Calculated properties

With PBE+D4, we obtain for In4P2AsSb (P-4m2) (at 4 GPa) a lowest optical phonon frequency at Γ (imaginary shown as negative) of 39.39 cm-1.
Calculations on tetragonal Sn3HfTi2O9 (P4mm) with DFT (PBE) yield a lowest optical phonon frequency at Γ (imaginary shown as negative) of -41.51 cm-1.